{"compound": "AlGeTe", "space_group": "R-3m", "method": "r²SCAN+rVV10", "crystal density [g/cm3]": 4.47, "decomposition energy ΔEd (compound minus competing phases) [meV per atom]": -34, "energy of cohesion [eV atom⁻¹]": 3.77}